Calculated properties

zinc-blende CdS, Cd-site Al, dopant-favourable growth limit, (Δμ_Al, Δμ_Cd) = (-0.84, 0) eV with respect to the elements by r²SCAN with HSE06 band edges + a hydrogenic model with r²SCAN's band mass (remark: not checked against measurements) => formation energy with Fermi level at valence band top (charge 0) 0.30 eV
amorphous Al$_{2}$O$_{3}$ capped with amorphous ZrO$_{2}$, O atom (bonded to 2 Al at 1.81 to 1.88 Å and 1 Zr at 2.22 Å; 4.4 Å from the defect's centre; 1.5 Å into the amorphous Al2O3 from the interface) at an O vacancy (charge +2; 0.6 Å into the amorphous ZrO2 from the interface) in a stack by HSE06 hybrid DFT (remark: one small model of the interface; includes a wider rearrangement of the stack) => intrinsic-atomic-orbital (IAO) charge of O (ground state) -0.86 e